DFT results

When C4CrTi4 [I4/m] is calculated with DFT-r2SCAN, the lowest optical phonon at the zone centre (negative if imaginary) is 198.6 cm⁻¹.

We ran DFT-HSE06 on AuSc5 [C2/m] and found that its volume is 23.3 Å³ per atom.

When AgPt3 [Cmmm] is calculated with PET-OMat-S (machine-learned potential), the lowest optical phonon at the zone centre (negative if imaginary) is 74.80 cm⁻¹.

We ran DFT-PBEsol on Al6Cu2PtRh3 [I4mm] and found that its theoretical band gap is 0.00 eV.

When CoPt5 [P4/mmm] is calculated with PBEsol+SOC, the net magnetic moment is 0.46 μB per atom.

We ran DFT-HSE06 on AgCdNaS4Si [I-4] and found that its formation energy is -0.78 eV per atom.

We ran DFT-PBEsol on InB4P2Sb3 [R3m] (at 4 GPa) and found that its density of states within about 0.2 eV of the Fermi level is 0.109 states/eV per atom.

We ran DFT-HSE06 on ordered In0.2Ga0.8P [Imm2] and found that its volume is 21.4 Å³ per atom.

When MoSTe [R3m] (-1% biaxial strain in the (0001) plane) is calculated with evGW0@r²SCAN, the theoretical smallest direct gap is 1.976 eV.

When Nb2Ni3Ti [P4/mmm] is calculated with HSE12s (remark: doubtful: it relaxed to a cell whose proportions differ from the given one's by over 8%), the density of states within about 0.4 eV of the Fermi level is 0.661 states/eV per atom.

When Pb4Se2SnTe3 [R3m] is calculated with DFT (LDA), the volume is 29.7 Å³ per atom.

We ran vdW-DF-C09 on MgRuGa [Pmmm] (+2.4% biaxial strain in the (100) plane, other dimensions held) and found that its lowest optical phonon at the zone centre (negative if imaginary) is 140.6 cm⁻¹.